| crystal | symmetry | system | functional | remark | conduction band minimum below the vacuum level [eV] | lab value |
|---|---|---|---|---|---|---|
| (010) Pb3SSe2 surface | P2_1/m | slab thickness = 8.5 Å | r2SCAN meta-GGA | - | 3.27 | - |
| (110) K3In2Br5 surface | I4/mmm | slab thickness = 6.5 Å | HSEsol | - | 1.78 | - |
| Ag2SnSe3 | Fdd2 | (010) surface, 19.2 Å film | HSE06 hybrid DFT | - | 4.94 | - |
| (010) FrSeO2F surface | P2_1/m | slab thickness = 13.2 Å | r2SCAN meta-GGA | - | 2.82 | - |
| YFBr2 | - | neutral point defect V_F in a sheet, simulation box of 36 atoms | HSE12s | - | 3.31 | - |
| Bi2In2Sb2Te9 | Cm | 2D sheet, 2 monolayers | HSE06+D3(BJ) | doubtful | 4.84 | - |
| (001) VAlF5 surface | Immm | slab thickness = 3.8 Å | r2SCAN+D3(BJ)-ATM | - | 6.38 | - |
| ZrSHBr | - | 2D sheet | r2SCAN+rVV10 | doubtful | 4.59 | - |
| ceria (ceric oxide) | Fm-3m | (311) face, slab thickness = 9.8 Å | DFT (PBEsol) | - | 3.38 | CeO2 (Fm-3m): electron affinity 4 eV (from conduction band minimum versus vacuum) |
| VSe2 | P-6m2 | sheet, 4 layers | SCAN+rVV10 | - | 5.27 | - |
| (11-20) LaNiO6I surface | P312 | slab thickness = 10.4 Å | DFT (PBEsol) | - | 5.43 | - |
| (110) Ba2PN3 surface | Cmcm | slab thickness = 5.5 Å | DFT (PBEsol) | - | 1.95 | - |
| ordered W0.4Mo0.6S1.8Se0.2 | - | neutral point defect Se_S (site 1 of 9) in a sheet, simulation box of 30 atoms | HISS | doubtful | 3.92 | - |
| (100) LiCdPSe4 surface | I-4 | slab thickness = 15.4 Å | MGGAC | - | 3.86 | - |
| LaSbP2 | Cm | (010) surface, 4.0 Å film | LAK | - | 4.79 | - |
| Y2GeCl2 | R-3m | 2D sheet, 3 monolayers | vdW-DF | - | 4.01 | - |
| (110) fluorite-type mercury difluoride surface | - | slab thickness = 21.5 Å | HSE06 hybrid DFT | - | 5.65 | - |
| boron monoarsenide | - | (110) slab, around 12 Å in thickness | r2SCAN+D3(BJ) | - | 4.89 | - |
| LaSbO4 | I41/a | (001) surface, 11.6 Å film | optB88-vdW | - | 4.15 | - |
| (010) InBiO4 surface | Cmmm | slab thickness = 10.6 Å | r2SCAN+D3(BJ)-ATM | - | 7.16 | - |
| Th2S2SeH2 | - | point defect Te_Se in a sheet, substituted fraction x = 1/4 | HSE12 | - | 3.97 | - |
| (100) Sc3AuO6 surface | P-1 | slab thickness = 9.6 Å | DFT (PBEsol) | - | 3.65 | - |
| HgTlCl | - | (100) slab, with a thickness of about 9 Å, orientation given in the ordered crystal's own axes | SCAN+rVV10 | - | 3.92 | - |
| HgZnSe2 | I-42d | (110) surface, 8.3 Å film | HSE06 hybrid DFT | - | 4.16 | - |